Computed values

hydroxylated monoclinic HfO2(-111), with 2.3 terminal OH and 2.3 bridging OH per nm², surface Hf atom (bonded to 6 O, and to N of the adsorbate; 1.7 Å below the adsorbate-free surface's top heavy atom; one of 2 alike) beside intact adsorbed Hf(NEtMe)4, coverage 0.76 per nm²
functional: HSE06 ΔSCF on r2SCAN+rVV10 geometries
remark: its lab check passed, but had no case like this; less sure for a transition metal in a compound
E_B(Hf 4f7/2) − E_B(substrate Hf 4f7/2): -0.03 eV

hydroxylated α-cristobalite SiO₂(101) (single silanols, 4.9 OH/nm²), Hf atom (in C10H12HfLaO3; bonded to 3 O, and to 2 O of the surface) of the adsorbed product of the step Hf-O-H* + LaCp3 → Hf-O-La(C5H5)2* + CpH (earlier: HfCl4 binds at O-H and loses Cl as HCl, then H2O replaces the grafted group's Cl with OH, releasing HCl (three times)), adsorption density 0.61 nm⁻²
functional: r2SCAN ΔSCF on r2SCAN+rVV10 geometries
remark: not checked against measurements; the product may have lower forms; less sure, as electrons probably drifted into a level that the hole pulls down; less sure for a transition metal in a compound
XPS chemical shift of Hf 4f7/2 vs. Hf bonded to 4 Cl in HfCl₄(g): -1.79 eV
electronic relaxation part of the hafnium 4f7/2 XPS shift, referenced to Hf attached to 4 Cl in HfCl₄ vapour: -0.45 eV